First-principles data

formula; space group; case; method; remark; substitution energy E_sub [eV]
Fe9Ni2Pt; P4/mmm; Cu_Fe (next to 8 Fe), 1 in 18; PET-OMat-S (machine-learned potential); -; 0.31
Pd2Ni; C2/m; Au substituting for Pd (12-fold site), 1 in 24; DFT-r2SCAN; -; 0.02
CoInMn2; F-43m; Zn_Co, 1 in 8; N12; doubtful: it includes the strain energy of another functional's geometry; 0.31
CaGe2O5; Pbam; Fe substituting for Ge (6-fold site), 1 in 8; DFT-r2SCAN; doubtful; 1.70